Computed values

Pt1 Rh5 (space group P-62m) by v2-sregTM -> density of states within about 0.2 eV of the Fermi level 1.841 states/eV per atom
KIn2Cu3P2 (space group R-3m), on the lattice of KNa2Cu3P2 by HSE06 -> density of states within about 0.2 eV of the Fermi level 0.247 states/eV per atom
ordered Hf$_{0.5}$Zr$_{0.5}$RuP (space group P-4m2) by r²SCAN -> density of states within about 0.2 eV of the Fermi level 1.091 states/eV per atom
GaGe2SbSe5 (space group P3m1), on the lattice of ScGe2SbSe5 by optPBE-vdW -> density of states within about 0.2 eV of the Fermi level 0.302 states/eV per atom
Al1 C2 Mo4 Zn1 (space group P-6m2) by optB88-vdW -> density of states within about 0.2 eV of the Fermi level 0.503 states/eV per atom
SrMgPt2Si2 (space group P-3m1) by TM -> density of states within about 0.2 eV of the Fermi level 0.380 states/eV per atom
Al1 N3 Zr4 (space group Pm-3m) by SCAN -> density of states within about 0.2 eV of the Fermi level 0.352 states/eV per atom
Pt1 Ru3 Sc2 (space group R-3m) by WC -> density of states within about 0.2 eV of the Fermi level 0.751 states/eV per atom